Simulation summary

DFT (PBEsol) gives Ta2CoB2 in P4/mbm a density of 13.44 g/cm³, an energy above competing phases of 61 meV/atom and a states at Fermi level of 0.44 per eV per atom.
diffusion Monte Carlo on cohesion (with LDA's fixed nodes) predicts that C$_{2}$N$_{2}$Se$_{2}$ in P2$_{1}$2$_{1}$2$_{1}$, no. 19 has a cohesive energy by diffusion Monte Carlo of 4.40 eV per atom.